Computed values

| compound | symmetry | case | functional | remark | result |
|---|---|---|---|---|---|
| CdCu₂S₄Ti | I4̄2m, no. 121 | - | DFT-r2SCAN | - | enthalpy of formation -0.88 eV/atom |
| K2LiAs | R3m | - | DFT-PBEsol | without LO-TO splitting | highest-frequency Γ mode without LO–TO splitting 277 cm⁻¹ |
| RhAl3S6 | R-3 | +1.6% uniaxial strain along [0001], other dimensions held | DFT-r2SCAN | - | average nearest-neighbor distance 2.392 Å; minimum first-shell coordination distance d_min of S 2.387 Å; longest S bond length in the first coordination shell 2.444 Å |
| MgTiIrAl | F-43m | +1.6% biaxial strain in the (001) plane | DFT-HSE06 | - | calculated energy band gap 1.54 eV |
| Ca3SbBrCl2 | P4/mmm | - | r²SCAN+D4 | - | lowest optical phonon frequency at Γ (imaginary shown as negative) 42.46 cm⁻¹; average high-frequency dielectric constant 4.300; isotropically averaged refractive index n(λ → ∞) 2.074 |
| ordered Ga₀.₇₅Al₀.₂₅Sb₀.₅As₀.₅ | Pmm2, no. 25 | - | TASK | - | directional harmonic mean hole mass ⟨1/mh*⟩⁻¹ 0.144 m_e |
| ordered YAgSe₁.₅S₀.₅ | Cm, no. 8 | - | DFT-PBEsol | without LO-TO splitting | highest-frequency Γ mode without LO–TO splitting 272 cm⁻¹ |
| Al₂GaP₃ | Immm, no. 71 | - | PET-OMAD-S (machine-learned potential) | - | lowest optical phonon frequency at Γ (imaginary shown as negative) 93.57 cm⁻¹ |
| VIr3 | Pmmn | - | MACE-MPA-0 (machine-learned potential) | - | enthalpy of formation -0.43 eV/atom |
| GeHfO₈Zr₂ | I4̄, no. 82 | - | vdW-DF2 | - | mixing energy relative to ZrGeO₄ and ZrHfO₄ in the I41/a structure -16.28 meV/atom |
| Ta2N | P-31m | - | DFT-r2SCAN | - | DOS within ~0.2 eV of EF 0.310 states/eV per atom |
| Mo₃V₂Zr | Cmmm, no. 65 | - | DFT-r2SCAN | - | bulk resistivity at room temperature 15.5 μΩ-cm |
| Pb3Zn2SeSTe3 | Cm | - | DFT-r2SCAN | - | enthalpy of formation -0.50 eV/atom |
| Ag₂CdSSe₃Sn | Cm, no. 8 | - | DFT (LDA) | - | calculated energy band gap 0.00 eV |
| NaLi3Sr2Te4 | Cm | - | DFT (LDA) | - | directional harmonic mean hole mass ⟨1/mh*⟩⁻¹ 0.427 m_e |
| Au₃S₂Te₂V | Cmm2, no. 35 | - | SCAN | doubtful: it includes the strain energy of another functional's geometry | enthalpy of formation -0.32 eV/atom |
| Nb₃W₅ | P4̄m2, no. 115 | - | DFT-PBEsol | - | bulk modulus 257 GPa |
| Al₄CdRu₃ | Pmmm, no. 47 | - | PET-MAD-S 1.6 (machine-learned potential) | - | enthalpy of formation -0.53 eV/atom |
| Ni₃Pd | Pm3̄m, no. 221 | with the lattice vectors of Ni₃Fe | AM05+SOC | - | DOS within ~0.2 eV of EF 1.603 states/eV per atom; highest spin magnetic moment among all atomic sites 0.682 Bohr magnetons; magnitude of the largest atomic orbital magnetic moment 0.050 Bohr magnetons |
| MgCd2HgS4 | Amm2 | - | PET-OMat-S+D3(BJ) (machine-learned potential) | - | lowest optical phonon frequency at Γ (imaginary shown as negative) 25.81 cm⁻¹; average κL at 300 K 2.146 W/(m·K); average κL at 300 K (isotopically pure) 2.175 W/(m·K) |
| ordered Ba₁.₅Sr₀.₅PtI | Pm, no. 6 | - | PET-MAD-S 1.6 (machine-learned potential) | - | atomic volume 35.7 Å3/atom |
| AuCu | P213 | - | DFT (LDA) | - | DOS within ~0.2 eV of EF 0.355 states/eV per atom |
| AlLaSn | P6̄m2, no. 187 | - | DFT-PBEsol | - | lowest optical phonon frequency at Γ (imaginary shown as negative) -42.29 cm⁻¹ |
| AlAsGa₂O₇ | Cm, no. 8 | - | DFT-PBEsol | - | average electron effective mass 0.33 m_e |